Calculated properties

bare (0001) surface of α-Al₂O₃, surface Al atom (bonded to 3 O, and to S of the adsorbate; 0.3 Å above the adsorbate-free surface's top heavy atom) beside intact adsorbed EtSH, coverage 0.73 per nm² | HSE06 ΔSCF on r²SCAN+rVV10 geometries (remark: its lab check passed, but had no case like this) | Al 2p3/2 relative binding energy (substrate line set to zero) -0.21 eV